First-principles data

Task: estimate the r2SCAN+U result for Fe7Ga(PO4)8 (001) (space group P1).
Answer: surface energy γ 0.65 J m⁻²

Q: What does r2SCAN+rVV10 give for Ca2PI (10-14) (space group R-3m)?
A: The surface energy γ is 0.55 J m⁻².

Q: What does r²SCAN give for Gd2ZrO5 (102) (space group Pnma)?
A: The surface energy γ is 1.12 J m⁻².

Task: estimate the r²SCAN result for CaMg2Ga4 (space group C2/c).
Answer: mean E_vac for a set of vacancies 1.05 eV